crystal, space group, system, theory, remark, result, experimental value
(100) CoFe surface, Cmmm, 5.6 Å film, PBEsol, -, surface energy 2.87 J m⁻², -
Zr3Ge3N8, R-3m, "Nb on the Zr site (Nb(Zr)) (4-fold site), 8.33% Nb", PBE, -, theoretical largest energy gap near the Fermi level 1.184 eV; theoretical electronic gap between occupied and empty levels 0.000 eV, -
2H-AgInO2, P63/mmc, -, RPBE, -, theoretical largest energy gap near the Fermi level 0.310 eV; theoretical electronic gap between occupied and empty levels 0.310 eV, "AgInO2 (α, delafossite, R-3m): band gap 1.92 eV"
(11-20) BaCa2S3 surface, P-3m1, 6.2 Å film, PBE+D4, doubtful: it includes the strain energy of another functional's geometry, surface energy 0.91 J m⁻², -
θ-Al2O3, C2/m, "(100) surface, 11.6 Å film", HSE06@PBE, -, valence band maximum below the vacuum level 8.31 eV, -
Mg4SnSiGe2O12, P1, -, PBE, doubtful: it includes the strain energy of another functional's geometry, "energy of mixing ΔE_mix (reference states: Mg2SnGeO6 and Mg2SiGeO6, both in space group Cm) -24.63 meV atom⁻¹", -
cubic GaP, -, -, PBE+D3, -, theoretical minimum direct energy gap 1.854 eV, "smallest direct gap 2.78 eV (298 K, at zone centre)"
VNiSi, F-43m, -, PBE, -, cell parameter a 5.481 Å; mass density 5.554 g/cm^3; mean nearest-neighbour distance 2.374 Å; shortest interatomic distance d_min 2.374 Å, -